Calculated properties

ZnLi<sub>2</sub>Si in P6<sub>3</sub>/mmc, (0001) surface, 4.1 Å thick / DFT-LDA / IP: 1.8 eV
Y3Sc2 in R-3m / GGA-PBEsol / second-order elastic constant C<sub>33</sub>: 90.86 GPa / second-order elastic constant C<sub>44</sub>: 23.95 GPa / ν<sub>H</sub>: 0.262 / aggregate compressional wave velocity V<sub>P</sub>: 4.314 km/s / polycrystalline shear wave velocity: 2.451 km/s / Debye temperature derived from elastic moduli: 267.9 K
Ni<sub>3</sub>PtSc<sub>4</sub> in R-3m, (11-20) surface, 4.5 Å thick / HSE12s / calculated band gap: 0.0 eV
Rh<sub>6</sub>CaBaGe<sub>4</sub> in P6/mmm / HSE (remark: doubtful) / DOS near E<sub>F</sub> (about ±0.4 eV): 0.295 states/eV per atom
AlZnCa, (100) slab, approximately 9 Å thick, indexed in the ordered unit cell, with In on the outermost Al sites / r²SCAN / workfunction: 3.8 eV
Ga<sub>9</sub>ScY<sub>2</sub> in P4/mmm, Lu replacing Y (Lu<sub>Y</sub>), 1 out of 4 / GGA-PBEsol / DOS near E<sub>F</sub> (about ±0.4 eV): 0.373 states/eV per atom
ZnMgSe<sub>2</sub> in Pmc2<sub>1</sub>, (010) surface, 21.3 Å thick / GGA-PBEsol / surface energy per unit area: 0.4 J/m2
AgW<sub>4</sub> in I4/m, Cd replacing Ag (Cd<sub>Ag</sub>), 1 out of 5 / GGA-PBEsol / energy of substitution: -0.2 eV
Tl<sub>9</sub>Pd<sub>13</sub> in P-3m1, neutral missing Pd atom (v<sub>Pd</sub>) (site 3 of 4), 44-atom simulation cell, Tl-rich chemical potentials / SevenNet-0 (machine-learned potential) / E<sub>form</sub>: 0.3 eV
Sn<sub>3</sub>Ge<sub>2</sub>Si<sub>7</sub> in P3m1 / MS1 / calculated largest gap near E<sub>F</sub>: 0.638 eV / calculated ε(lowest unoccupied) − ε(highest occupied): 0.638 eV
Al<sub>5</sub>Cu<sub>2</sub>NiIr<sub>2</sub> in Amm2 / HISS / DOS near E<sub>F</sub> (about ±0.2 eV): 0.174 states/eV per atom
PtNb<sub>3</sub>S<sub>8</sub> in P-3m1 / rVV10 / ΔH<sub>f</sub>: -0.9 eV/atom
PdPtBa<sub>2</sub> in P2<sub>1</sub>/m, (100) surface, 5.7 Å thick / MACE-MPA-0 (machine-learned potential) / surface energy per unit area: 0.3 J/m2
TlRbCsSb in Imm2, (100) surface, 9.2 Å thick / GGA-PBEsol / average nearest-neighbor distance: 3.288 Å / distance between the top and bottom atomic planes of the slab: 9.095 Å / shortest interatomic distance d<sub>min</sub>: 2.926 Å
Cu6Zn in R-3 / r²SCAN / DOS near E<sub>F</sub> (about ±0.4 eV): 0.289 states/eV per atom
NiPtFe in P4mm / r²SCAN / a: 2.905 Å / c lattice constant: 9.044 Å